First-principles data

When the orthorhombic ZrTiSi<sub>2</sub>(010) surface (space group Pmn2<sub>1</sub>) (13.5 Å thick film) is calculated with PW91 (remark: doubtful: it includes the strain energy of another functional's geometry), the specific surface energy is 2.38 J m-2.
When the (11-20) surface of Cs2PtCl3I3 (space group R3m) (16.1 Å film) is calculated with DFT-PBEsol (remark: doubtful: it includes the strain energy of another functional's geometry), the specific surface energy is 0.11 J m-2.
We ran DFT (LDA) on the (010) surface of GeSiN2O (space group Cc) (5.6 Å film) and found that its specific surface energy is 2.08 J m-2.
When the orthorhombic Ti<sub>2</sub>HgSn(110) surface (space group Pmmm) (7.3 Å thick film) is calculated with PET-OMat-S (machine-learned potential), the specific surface energy is 0.95 J m-2.
We ran DFT-PBEsol on the orthorhombic Ta<sub>2</sub>O<sub>5</sub>(010) surface (space group Pmmn) (6.5 Å thick film) and found that its specific surface energy is 0.78 J m-2.
We ran DFT-r2SCAN on the monoclinic GaAlS<sub>3</sub>(100) surface (space group C2/m) (22.7 Å thick film) (remark: doubtful: it includes the strain energy of another functional's geometry) and found that its specific surface energy is 0.13 J m-2.
We ran CHGNet 0.3.0 (machine-learned potential) on the (110) surface of CoAl3 (space group P4/mmm) (9.7 Å film) and found that its specific surface energy is 0.90 J m-2.
When the monoclinic Nb<sub>2</sub>Se<sub>3</sub>(010) surface (space group P2<sub>1</sub>/m) (6.9 Å thick film) is calculated with DFT-r2SCAN (remark: doubtful: it includes the strain energy of another functional's geometry), the specific surface energy is 0.81 J m-2.
We ran DFT-r2SCAN on the orthorhombic HfVO<sub>4</sub>(010) surface (space group Cmmm) (6.6 Å thick film) and found that its specific surface energy is 0.75 J m-2.
We ran DFT-PBEsol on the zinc-blende AlAs(110) surface (8.0 Å thick film) and found that its specific surface energy is 0.80 J m-2.
We ran PET-OMat-S (machine-learned potential) on the (100) surface of CaNi2Ge2 (space group I4/mmm) (6.1 Å film) and found that its specific surface energy is 1.09 J m-2.
We ran DFT (LDA) on the monoclinic GaScO<sub>3</sub>(001) surface (space group C2/m) (11.7 Å thick film) (remark: doubtful: it includes the strain energy of another functional's geometry) and found that its specific surface energy is 1.72 J m-2.